First-principles data

## monoclinic HfO2, interstitial H atom complexed with an O monovacancy, charge -1, on the O site with 4 Hf at 2.14 to 2.25 Å, atom: O with 4 Hf at 2.09 to 2.28 Å, 2.2 Å from the defect
DFT-r2SCAN results
ground-state q_Bader(O): -1.35 e
O Bader charge variation ΔQ with respect to the perfect lattice: 0.00 e

## alpha-quartz SiO2 [P3221, no. 154], interstitial C atom, q = +2
DFT-r2SCAN results
remark: metastable, as the same atoms form a lower defect
QTAIM charge of a single O atom 4.1 Å away from the defect centre: -1.61 e
QTAIM charge of a single O atom 4.2 Å away from the defect centre: -1.61 e